Calculated properties

| Compound | Space group | Case | Theory | Remark | Result |
|---|---|---|---|---|---|
| gas-phase dissociative ionization e⁻ + Ti(NMe2)3(OSiH3) → Ti(NMe2)2(OSiH3)⁺ + NMe2 + 2 e⁻ | - | - | PBE0-D3(BJ)//ωB97X-D3(BJ) | not checked against measurements | thermochemical threshold at 0 K 9.29 eV |
| amorphous mixed oxide of indium, gallium and zinc in the atomic proportions 1:2:1 | - | Zn atom (bonded to 4 O; 2.41 Å from the defect) at interstitial H (charge -1; as H on metal; nearest metals Zn at 1.7 Å, Ga at 1.9 Å, Zn at 2.4 Å, Ga at 2.5 Å and In at 3.4 Å) | DFT-r2SCAN | such values missed their lab check; a learned potential made the glass; usually not the lowest form at this charge | ⁶⁷Zn quadrupolar coupling constant C_Q -16.5 MHz; asymmetry parameter of the nuclear quadrupole interaction 0.67 |
| trimethylsilylated α-cristobalite SiO₂(101) (2.4 OSiMe3/nm², 2.4 OH/nm²) | - | band of the umbrella of CH3 bonded to Si (the lower in wavenumber of 2 such; one mode per cell) at the reacting site after the step O-H* + HfCl4 → O-HfCl3* + HCl, cell area 1.6 nm² | r²SCAN+rVV10 | not checked against measurements; one of several forms of this termination; the product may have lower forms | per-cell infrared absorption intensity for light polarized normal to the surface 0.9 km/mol |
| fluorinated monoclinic HfO2(-111), with 18.3 F per nm² | - | surface F atom (bonded to Hf, and to Mo of the adsorbate; level with the adsorbate-free surface's top heavy atom) beside intact adsorbed MoOCl4, coverage 0.76 per nm² | PBEsol ΔSCF on r²SCAN+rVV10 geometries | its lab check passed, but had no case like this; the surface is metastable, as it has a lower form | BE(F 1s) relative to E_vac of the surface prior to adsorption (single-line experimental calibration) 691.21 eV |
| bare Ti(0001) surface | - | surface Ti atom (bonded to 9 Ti, and to 3 C, O and Mo of the adsorbate; 0.1 Å above the adsorbate-free surface's top heavy atom) beside reacted Mo(CO)6 (split into C4MoO4 (on Ti), C (on Ti), O (on Ti) and CO (on Ti)), surface coverage 0.84 nm⁻² | RPBE ΔSCF on r²SCAN+rVV10 geometries | its lab check passed, but had no case like this; other products may be lower | E_B(Ti 2p3/2) (E_F = 0, calibrated to one experimental line) 454.05 eV; ΔE_B(Ti 2p3/2) relative to the substrate line 0.31 eV |
| individual Pt atom on the (211) surface of Mo | - | - | transition-state theory on RPBE with r²SCAN+rVV10's prefactor | the same calculation in r2SCAN+rVV10 missed its lab check on barriers; the prefactor is assumed, and may be tenfold off | single-path rate of place exchange between adatom and surface atom at 25 °C 1.4e-11 s⁻¹; single-path rate of place exchange between adatom and surface atom at 100 °C 5.7e-07 s⁻¹; single-path rate of place exchange between adatom and surface atom at 250 °C 0.11 s⁻¹; single-path rate of place exchange between adatom and surface atom at 400 °C 88 s⁻¹ |
| monoclinic ZrO₂ | - | Oᵢ–Ti_Zr center, charge -1, spin 1/2, about C1 symmetry, nucleus: O with 3 Zr at 2.05 to 2.18 Å, 2.53 Å from the atom with the most spin | DFT-HSE06 | this charge is never the stable one; the sign means little, as η is near 1 | ¹⁷O nuclear quadrupole coupling e²Qq/h -0.92 MHz; nuclear quadrupole coupling asymmetry η 0.93 |
| Hf | P6₃/mmc, No. 194 | under (0001)[21̄1̄0] shear, all other stress components relaxed | DFT-r2SCAN | - | minimum acoustic wave modulus ρv_min² (17.5% shear strain) 2.2 GPa |
| free-standing (001) slab of monoclinic (P21/c) HfO₂ with 6 cation layers | - | 2×1 lateral cell (53 Å²), no adsorbates, 1 substitutional Ba at Hf sites and 1 V_O, dopants in the subsurface cation layer | r²SCAN+rVV10 | not checked against measurements | mean CN_eff(Ba) 6.9; average Ba bond length 2.626 Å; mean Bader charge q_B of barium 1.56 e; minimum distance between Ba and the oxygen vacancy 1.10 Å; average change in host bond vectors far from the dopant sites 0.09 Å |
| aqueous cleavage of the Si-O bond of Si(CH3)2-O in the ring Si(CH3)2O(SiH2O) (a cluster model of a low-k organosilicate) by acid hydrolysis with H3O⁺ | - | 3 added explicit waters, c(etchant) = 1 mol/L, along the associative path | LC-ωPBE-D3(BJ)/SMD//B3LYP-D4 | this method missed its lab check; the change with temperature is unreliable; probably too high, as the hydronium must stay beside the bond | log10 k (Eyring, per bond, k in s⁻¹, 80 °C, 1 M etchant) 3.7; log10 k (Eyring, per bond, k in s⁻¹, 160 °C, 1 M etchant) 3.7 |
| bare MgO(100) | - | ordered monolayer of the amine C8H19N (R-NH2 → RNH2*, R = octyl), 3.25 molecules per nm², 2 per cell | r²SCAN+rVV10 on rev-vdW-DF2 geometries | this kind of calculation missed its lab check; such changes were mostly too negative | surface-dipole contribution to the work function change on coating (vacuum-level step, no band bending) -1.33 eV |
| amorphous mixed oxide of indium, gallium and zinc in the atomic proportions 1:4:1 | - | O atom (neighbours Ga at 1.85 Å (which has 4 O), Ga at 1.91 Å (4 O), Ga at 2.05 Å (4 O); 2.38 Å from the defect) at an O vacancy holding two H (charge 0; as two H on metals; the missing O was bonded to 3 Ga and 1 Zn; nearest metals Ga at 1.7 Å, Ga at 2.0 Å, Ga at 2.4 Å, Zn at 2.7 Å and Ga at 3.5 Å) | HSE06 on r²SCAN geometries | such values missed their lab check; a learned potential made the glass | ¹⁷O quadrupolar coupling constant C_Q 6.54 MHz; asymmetry parameter of the nuclear quadrupole interaction 0.59 |
| ferroelectric LiNbO₃ | - | Fe_Nb center | DD-RSH-CAM | less sure for a partly filled d or f shell; the carriers may be the host's own; a charge may not be stable; this method missed its lab check | (+4/+5) thermodynamic transition level above the valence band edge 1.63 eV; (+4/+5) thermodynamic transition level below the conduction band edge 4.57 eV |
| pristine (0001) facet of hexagonal-phase La₂O₃ | - | Cl atom (in Cl3Si; bonded to Si, and to La of the surface; one of 3 alike) of reacted SiCl4 (split into Cl3Si (on La and O) and Cl (on La)), surface coverage 0.83 nm⁻² | PBEsol ΔSCF on r²SCAN+rVV10 geometries | not checked against measurements; other products may be lower; a little less sure, as it converged slowly | Cl 2p3/2 binding energy shift relative to Cl bonded to Si in gas-phase SiCl₄ -1.45 eV |
| aqueous cleavage of the Ga-N bond of [Ga(OH)3-NH2]⁻ (a cluster model of GaN in an alkali) by F⁻ | - | 3 added explicit waters, c(etchant) = 1 mol/L, via initial addition of the new group to the metal | ωB97M-V/C-PCM//B3LYP-D4 | this method missed its lab check; continuum solvation is poor at so high a charge; the metal has fewer neighbors than in many solids, so may react far more easily than its film; the metal may hold too few waters; ωB97M-V's barriers on metals are below measured ones | Gibbs free energy of activation ΔG‡ at 25 °C for the greatest climb from the reactants or any previously reached minimum 57.1 kJ mol⁻¹; log10 k (Eyring, per bond, k in s⁻¹, 25 °C, 1 M etchant) 2.8 |
| SrF₂ (111) | - | reaction Sr* + 2 F* + 2 HNMe2(g) → Sr vacancy + Sr(NMe2)2(g) + 2 HF(g) at a top Sr atom (originally bonded to 7 F), 1.29 nm² surface cell | r²SCAN+rVV10 | this method missed its lab check on which materials etch | overall reaction energy, normalized per atom removed 10.18 eV |
| diamond-cubic Ge | - | Nb_Ge center, charge-state-specific ground-state geometry | DFT-HSE06 | - | isotropic elastic dipole in charge state -1 with the Fermi level at the VBM (positive for lattice expansion) 4.8 eV |
| zinc blende ZnS | F4̄3m, No. 216 | Na_Zn–Na_Zn center, charge-state-specific ground-state geometry | DD-r²SCAN | the pair may not be bound; not checked against measurements | (−2/0) thermodynamic transition level above the valence band edge 1.18 eV; pressure coefficient of ε(0/-2) − E_V 8 meV/GPa; pressure coefficient of the (0/-2) transition level relative to the conduction band, as depth below the CBM 54 meV/GPa |
| LaF₃ (0001) | - | reaction La(CF3COO)* + 2 F* → La vacancy + LaF2(CF3COO)(g) at a top La atom (originally bonded to 9 F), 1.33 nm² surface cell | rev-vdW-DF2//r²SCAN+rVV10 | not checked against measurements | etch product desorption energy 5.25 eV |
| gaseous B(NMe3) | - | name: (trimethylamine)boron | binary-encounter-Bethe (BEB) theory on G0W0 levels//ωB97X-D3(BJ) | not checked against measurements | Maxwellian electron-impact ionization rate coefficient at T_e = 2 eV 2.3e-15 m³/s; Maxwellian electron-impact ionization rate coefficient at T_e = 3 eV 9e-15 m³/s; Maxwellian electron-impact ionization rate coefficient at T_e = 5 eV 3.3e-14 m³/s; Maxwellian electron-impact ionization rate coefficient at T_e = 10 eV 1.2e-13 m³/s |
| SiC | F4̄3m, No. 216 | He_i at the Si core of the Lomer edge dislocation, Burgers vector 1/2⟨110⟩, line along ⟨110⟩, glide plane (001), core structure: 5/7 ring, one defect per 12.3 Å of line | DFT-r2SCAN | this method missed its lab check in Si; the crystal between the cell's cores is strongly sheared | binding energy to the dislocation in charge state 0 (positive = attractive) 1.51 eV |
| gas-phase protolysis Pt(CH3)3Cp + HBr → Pt(CH3)2CpBr + CH4 | - | - | r²SCAN-D4//ωB97X-D3(BJ) | the same calculation in ωB97M-V missed its lab check on activation energies | ΔH_TS (298 K, singlet, step 1 of 2, vs. separated reactants) 81.5 kJ mol⁻¹ |
| In in place of Al at the 180° domain wall on (21-30) in wurtzite AlN | - | an IDB* with a kink every 2½ cells, whose step moves those kinks, charge 0, one defect per 123 Å² of wall | r²SCAN on r²SCAN+rVV10 geometries | not checked against measurements | easier-direction activation barrier for a domain-wall step across the defect 1.389 eV; barrier to the wall stepping through the defect in the less favorable direction 1.399 eV; overall activation energy for the domain wall to cross the defect, easier direction 1.702 eV; highest overall energy barrier for domain-wall motion past the defect in the harder direction 1.715 eV; intrinsic domain-wall motion barrier (no defect) for the same wall area 1.519 eV |
| HfO₂ (monoclinic, (001) orientation) on SiO₂ (amorphous) | - | O atom (bonded to 4 Hf at 2.06 to 2.26 Å; 2.6 Å from the defect's centre; 2.4 Å into the monoclinic HfO2 from the interface) at an O vacancy (charge -2; 3.5 Å into the monoclinic HfO2 from the interface) in a stack | HSE06 ΔSCF | atoms' shifts narrowly missed their lab check; one small model of the interface | ΔBE (O 1s, same atom, with defect minus without) -0.40 eV |
| amorphous oxide of In and Zn in the atomic ratio 1:2 | - | H atom (of a hydroxyl; nearest O at 0.965 and 2.73 Å; its O has Zn at 2.05 Å (which has 4 O), In at 2.14 Å (5 O)) at interstitial H (charge -1; as a hydroxyl; nearest metals Zn at 2.7 Å, In at 2.7 Å, Zn at 2.8 Å, Zn at 3.1 Å and Zn at 3.1 Å) | HSE06 on r²SCAN geometries | such values missed their lab check, which had only other elements; a learned potential made the glass; it may ionize in a larger cell; metals trap two of the electrons, and in HSE06 such forms are almost never as stable as charge +1; includes a lasting rearrangement of the glass | ²H QCC (C_Q) 0.312 MHz; asymmetry parameter of the nuclear quadrupole interaction 0.05 |
| Nb at the coincidence interface of Ru(0001) with β-Si3N4(0001) | - | one solute atom per 1.58 nm², matched at 25:3 surface cells, rotated by 30°, Si3N4 strained by 2.6% and 2.6% | RPBE | the same calculation in r2SCAN missed its lab check; an idealized interface, with no sites tried inside the Si3N4; the fracture surfaces are metastable | change in Griffith work of interfacial separation per solute atom (Rice-Wang, negative if embrittling), solute on the ruthenium fracture surface 0.64 eV |
| amorphous InGaZnO4 (cooled at 3 K/ps) | - | O atom (bonded to 1 In, 1 Ga and 1 Zn; 3.53 Å from the defect) at interstitial H (charge -1; as a hydroxyl; nearest metals Ga at 2.4 Å, Zn at 2.4 Å, In at 2.5 Å, In at 2.8 Å and Ga at 3.3 Å) | LAK on r²SCAN geometries | such values missed their lab check; a learned potential made the glass; it may ionize in a larger cell; metals trap two of the electrons, and in HSE06 such forms are almost never as stable as charge +1; includes a lasting rearrangement of the glass | ¹⁷O quadrupolar coupling constant C_Q 3.38 MHz |
| the gas-phase dissociation NbCl4(OSiMe3) → NbCl4 + OSiMe3 | - | - | r²SCAN-D4//ωB97X-D3(BJ) | not checked against measurements | dissociation energy at 0 K 4.07 eV |
| CHC(O)CHCC + O → CCCHC(C)O + OH reaction with all species adsorbed on Rh(100) | - | - | optB88-vdW//rev-vdW-DF2 | the same calculation in rev-vdW-DF2 missed its lab check | E_act vs. separately adsorbed reactants 0.87 eV |
| non-crystalline Ga₂O₃ | - | O atom (neighbours Ga at 1.84 Å (which has 4 O), Ga at 1.94 Å (6 O), Ga at 2.02 Å (6 O), Ga at 2.22 Å (5 O)), pristine, quenched model 8 | HSE06 ΔSCF on r²SCAN geometries | not checked against measurements; a learned potential made the glass | ΔBE(O 1s) relative to the O mean in the defect-free film -0.13 eV |
| wurtzite ZnO(101̄0) fluorinated to 11.9 F/nm² | - | F atom (bonded to 3 Zn of the surface) of reacted HF (split into F (on Zn) and H (on O)), surface coverage 0.75 nm⁻² | PBEsol ΔSCF on r²SCAN+rVV10 geometries | not checked against measurements; the surface is metastable, as it has a lower form; other products may be lower | F 1s binding energy shift relative to F bonded to H in gas-phase HF -2.98 eV |
| polar o-phase (Pca21) Hf₀.₅Zr₀.₅O₂ containing uncompensated O vacancies at a site concentration of 1.56% | - | (001) film, 0% biaxial strain, Hf₁₆Zr₁₆O₆₃ SQS cell, homogeneous polarization switching with polar and spacer layers interchanged | HSE06 on r²SCAN+rVV10 geometries | not checked against measurements | polarization switching barrier 60.4 meV per formula unit |